Calculated properties

PBE0-D3(BJ)//ωB97X-D3(BJ) predicts that the gas-phase dissociative ionization e⁻ + TiCl(NH2) → Ti(NH2)⁺ + Cl + 2 e⁻ (remark: not checked against measurements) has a 0 K thermochemical threshold energy of 11.29 eV.

ωB97M-V//ωB97X-D3(BJ) predicts that the gas-phase ion-pair formation e⁻ + AlMe(SiH3) → AlMe⁺ + SiH3⁻ + e⁻ (remark: not checked against measurements) has a 0 K thermochemical threshold energy of 7.61 eV.

B2GP-PLYP-D3(BJ)//ωB97X-D3(BJ) gives the dissociative attachment of a free electron to WCl5(OH2) (gas phase, products WCl4(OH2)⁻ and Cl) (remark: not checked against measurements) a 0 K thermochemical threshold energy of 0.72 eV.

CCSD(T)//ωB97X-D3(BJ) gives the gas-phase dissociative ionization e⁻ + MoEt → Mo⁺ + C2H5 + 2 e⁻ (remark: not checked against measurements) a 0 K thermochemical threshold energy of 8.94 eV.

B2GP-PLYP-D3(BJ)//ωB97X-D3(BJ) predicts that the Ru(CO)2 + Br⁺ + 2e⁻ channel in the electron ionization of gas-phase RuBr(CO)2 (remark: not checked against measurements) has a 0 K thermochemical threshold energy of 14.91 eV.

CCSD(T)//ωB97X-D3(BJ) gives the gas-phase dissociative ionization e⁻ + TaClBr2 → TaBr2⁺ + Cl + 2 e⁻ (remark: not checked against measurements; a ground state's spin is unsure) a 0 K thermochemical threshold energy of 12.33 eV.

PBE0-D3(BJ)//ωB97X-D3(BJ) predicts that the gas-phase EI fragmentation pathway CuF(OH) + e⁻ → [CuF]⁺ + OH + 2e⁻ (remark: not checked against measurements) has a 0 K thermochemical threshold energy of 13.19 eV.

ωB97M-V//ωB97X-D3(BJ) gives the gas-phase DEA channel Ta(SiH3)Cl4 + e⁻ → TaCl4⁻ + SiH3 (remark: not checked against measurements; a ground state's spin is unsure) a 0 K thermochemical threshold energy of -0.07 eV.

ωB97M-V//ωB97X-D3(BJ) gives the F⁻ + CuCl⁺ ion-pair channel of gas-phase CuFCl under electron impact (remark: not checked against measurements) a 0 K thermochemical threshold energy of 10.02 eV.

r²SCAN-D4//ωB97X-D3(BJ) predicts that the gas-phase dissociative ionization e⁻ + GeH2(OMe2) → GeH2 + Me2O⁺ + 2 e⁻ (remark: not checked against measurements) has a 0 K thermochemical threshold energy of 10.23 eV.

ωB97M-V//ωB97X-D3(BJ) predicts that H⁻ production by DEA to gas-phase SiHCl2Br with SiCl2Br as the neutral fragment (remark: not checked against measurements) has a 0 K thermochemical threshold energy of 3.10 eV.

B2GP-PLYP-D3(BJ)//ωB97X-D3(BJ) predicts that the gas-phase dissociative ionization e⁻ + SnMe2(vinyl) → SnMe2⁺ + C2H3 + 2 e⁻ (remark: not checked against measurements) has a 0 K thermochemical threshold energy of 9.66 eV.

PBE0-D3(BJ)//ωB97X-D3(BJ) gives the gas-phase dissociative electron attachment e⁻ + FeCpH(CO)2 → FeCpH(CO)⁻ + CO (remark: not checked against measurements) a 0 K thermochemical threshold energy of 0.71 eV.

B2GP-PLYP-D3(BJ)//ωB97X-D3(BJ) gives the gas-phase dissociative ionization e⁻ + MoO(NH2) → MoO + NH2⁺ + 2 e⁻ (remark: not checked against measurements) a 0 K thermochemical threshold energy of 15.15 eV.

B2GP-PLYP-D3(BJ)//ωB97X-D3(BJ) predicts that the gas-phase dissociative ionization e⁻ + Si(iPr)F3 → Si(iPr)F2 + F⁺ + 2 e⁻ (remark: not checked against measurements) has a 0 K thermochemical threshold energy of 24.32 eV.

r²SCAN-D4//ωB97X-D3(BJ) predicts that dissociative electron capture by Rh(SiH3)(CO)2 in the gas phase giving Rh(CO)2 + SiH3⁻ (remark: not checked against measurements) has a 0 K thermochemical threshold energy of 1.50 eV.

ωB97M-V//ωB97X-D3(BJ) predicts that the gas-phase dissociative electron attachment e⁻ + C2F5I → CF3CFI + F⁻ (parent molecule: pentafluoroiodoethane) (remark: not checked against measurements) has a 0 K thermochemical threshold energy of 1.56 eV.

ωB97M-V//ωB97X-D3(BJ) predicts that the gas-phase ion-pair formation e⁻ + Ga(O)Me → GaO⁻ + CH3⁺ + e⁻ (remark: not checked against measurements) has a 0 K thermochemical threshold energy of 10.10 eV.

CCSD(T)//ωB97X-D3(BJ) gives the gas-phase dissociative electron attachment e⁻ + Se(SMe)2 → Se(SMe) + SMe⁻ (remark: not checked against measurements) a 0 K thermochemical threshold energy of 0.31 eV.

B2GP-PLYP-D3(BJ)//ωB97X-D3(BJ) gives the F⁻ + ClO3⁺ ion-pair channel of gas-phase ClO3F under electron impact (remark: not checked against measurements) a 0 K thermochemical threshold energy of 10.17 eV.

PBE0-D3(BJ)//ωB97X-D3(BJ) predicts that the gas-phase ion-pair formation e⁻ + Ru(EtCp)Me(CO)2 → Ru(EtCp)(CO)2⁺ (rearranged) + CH3⁻ + e⁻ (remark: not checked against measurements) has a 0 K thermochemical threshold energy of 9.02 eV.

ωB97M-V//ωB97X-D3(BJ) gives the gas-phase dissociative ionization e⁻ + BCl(NMe3) → B(NMe3)⁺ + Cl + 2 e⁻ (remark: not checked against measurements) a 0 K thermochemical threshold energy of 10.00 eV.

CCSD(T)//ωB97X-D3(BJ) gives the gas-phase dissociative ionization e⁻ + BCl2(OEt) → BCl(OEt)⁺ + Cl + 2 e⁻ (remark: not checked against measurements) a 0 K thermochemical threshold energy of 11.55 eV.

r²SCAN-D4//ωB97X-D3(BJ) predicts that the electron-induced ion-pair dissociation of gaseous W(CO)(N2) into CO⁺ and W(N2)⁻ (remark: not checked against measurements; a ground state's spin is unsure) has a 0 K thermochemical threshold energy of 14.63 eV.

PBE0-D3(BJ)//ωB97X-D3(BJ) gives the gas-phase dissociative ionization e⁻ + Rh(EtCp)(C2H4) → Rh(EtCp) + C2H4⁺ + 2 e⁻ (remark: not checked against measurements) a 0 K thermochemical threshold energy of 12.16 eV.

ωB97M-V//ωB97X-D3(BJ) predicts that the gas-phase dissociative ionization e⁻ + AlH2(OtBu) → AlH2⁺ + OtBu + 2 e⁻ (remark: not checked against measurements) has a 0 K thermochemical threshold energy of 12.02 eV.

CCSD(T)//ωB97X-D3(BJ) predicts that the NbI3 + I⁺ + 2e⁻ channel in the electron ionization of gas-phase NbI4 (remark: not checked against measurements; includes a large, rough spin-orbit shift) has a 0 K thermochemical threshold energy of 13.04 eV.

PBE0-D3(BJ)//ωB97X-D3(BJ) predicts that H⁻ production by DEA to gas-phase SiHF3 with SiF3 as the neutral fragment (remark: not checked against measurements) has a 0 K thermochemical threshold energy of 3.46 eV.

r²SCAN-D4//ωB97X-D3(BJ) predicts that the gas-phase dissociative electron attachment e⁻ + Ru(allyl)I(CO)3 → RuI(CO)3 + allyl⁻ (remark: not checked against measurements) has a 0 K thermochemical threshold energy of 2.06 eV.

B2GP-PLYP-D3(BJ)//ωB97X-D3(BJ) gives the gas-phase dissociative ionization e⁻ + AlMe3(PMe3) → AlMe3⁺ + PMe3 + 2 e⁻ (remark: not checked against measurements) a 0 K thermochemical threshold energy of 9.80 eV.

ωB97M-V//ωB97X-D3(BJ) predicts that the gas-phase dissociative electron attachment e⁻ + InMeI2 → InMeI⁻ + I (remark: not checked against measurements) has a 0 K thermochemical threshold energy of 0.53 eV.

B2GP-PLYP-D3(BJ)//ωB97X-D3(BJ) predicts that the PbCl3 + Cl⁺ + 2e⁻ channel in the electron ionization of gas-phase PbCl4 (remark: not checked against measurements) has a 0 K thermochemical threshold energy of 15.33 eV.